Calculated properties

| Compound | Space group | Method | Remark | Result |
|---|---|---|---|---|
| Ti3Mg5 | Pmmm | r2SCAN meta-GGA | doubtful: it includes the strain energy of another functional's geometry | formation energy from the elements 0.13 eV per atom |
| Ca₂Ir₃Sn | #166 | r2SCAN meta-GGA | - | theoretical density 11.16 g/cm3; average nearest-neighbor distance ⟨dNN⟩ 2.842 angstrom; cell parameter a 5.568 angstrom; c 12.90 angstrom; mean bond length between the Sn site and its 6 nearest neighbours 2.684 angstrom |